{"compound": "ordered Pb2CdTe0.5Se2.5", "space_group": "C2", "method": "DFT-r2SCAN", "mean separation ⟨d⟩ between selenium and its 6 closest neighbors [Å]": 3.032, "mean separation ⟨d⟩ between tellurium and its 6 closest neighbors [Å]": 3.143}
{"compound": "ordered Ba0.5Sr0.25Ca0.25Se0.25S0.75", "space_group": "Pm", "method": "DFT-HSE06", "mean separation ⟨d⟩ between selenium and its 6 closest neighbors [Å]": 3.138, "mean separation ⟨d⟩ between sulfur and its 6 closest neighbors [Å]": 3.091}